Simulation summary

At the ωB97M-V//ωB97X-D3(BJ) level, gaseous Mo(C4H6)(CO)2 (name: (butadiene)dicarbonylmolybdenum) shows a C 2p weight in the excess-electron MO of the relaxed anion of 42 %, a Mo 4d weight in the excess-electron MO of the relaxed anion of 30 %, an O 2p weight in the excess-electron MO of the relaxed anion of 13 %, a Mo 5s weight in the excess-electron MO of the relaxed anion of 8 %, a portion of the geometry-optimised anion's extra-electron orbital falling outside the shells occupied in the free atoms of 5 % and a root-mean-square radius of the excess electron's orbital at the optimized anion geometry of 2.1 Å.